1. AlNbO4 (space group P-4m2), on the lattice of ScNbO4: GW (G₀W₀@PBE) calculated smallest direct gap 3.034 eV
2. B1 LiCl: PBEsol calculated smallest direct gap 6.354 eV; vs lab value: band gap = 9.5 eV (NaCl structure, approximate value)
3. NbYO$_{4}$ (space group Cmmm), P = 6 GPa: HSE06@PBE calculated smallest direct gap 4.516 eV; vs lab value: NbYO4 (C2/c) at ambient pressure: band gap = 4.1 eV
4. GaCsO$_{2}$ (space group Fd$\bar{3}$m), P = 5 GPa: PBEsol calculated smallest direct gap 3.534 eV
5. Ti$_{2}$Si$_{3}$C$_{5}$ (space group P3m1), uniaxially strained by +2.4% along [1$\bar{1}$00], zero transverse strain: PBE calculated smallest direct gap 1.167 eV
6. Ga2PSb (space group P-4m2): r2SCAN calculated smallest direct gap 0.547 eV
7. AlGaSb$_{2}$ (space group R3m), P = 0.5 GPa: GW (G₀W₀@PBE) calculated smallest direct gap 0.738 eV
8. cubic TiPbO$_{3}$: HSE03 calculated smallest direct gap 2.482 eV